Calculated properties

With GGA-PBEsol, we obtain for the CuUAs2 (100) surface in P4/nmm, no. 129 (7.8 Å film) a calculated band gap of 0.00 eV.
With HISS, we obtain for a neutral Ir vacancy (site 3 of 3) in Ca2Ir4ZnP3 in P-4m2 (30-atom cell) a density of states within about 0.4 eV of the Fermi level of 0.244 states/eV per atom.
With HSE06, we obtain for Ni8ZrLaB2 in P6/mmm, no. 191 a density of states within about 0.4 eV of the Fermi level of 0.392 states/eV per atom.
With GGA-PBEsol, we obtain for a Cu substitutional on Ni in NiTiSb in F-43m, no. 216 (1 in 8) a substitution energy of 1.48 eV.
Calculations on a Na substitutional on Si in Hf2Si in I4/mcm, no. 140 (1 in 8) with PET-OMat-S (machine-learned potential) yield a substitution energy of 5.16 eV.
Calculations on Au6InSb in Pmm2 with PET-OMat-S (machine-learned potential) yield a volume of 19.4 Å³/atom.
With LDA, we obtain for P substituting for As in Ga4N3As in Pm (1 in 4) (remark: doubtful: it includes the strain energy of another functional's geometry) a substitution energy of -0.70 eV.
Calculations on the GaMn2Mo (110) surface in Fm-3m, no. 225 (4.1 Å film) with r²SCAN (remark: doubtful) yield a density of states within about 0.2 eV of the Fermi level of 0.897 states/eV per atom, a spin polarisation near the Fermi level of 1.87 % and a largest spin moment on one atom of 3.756 μB.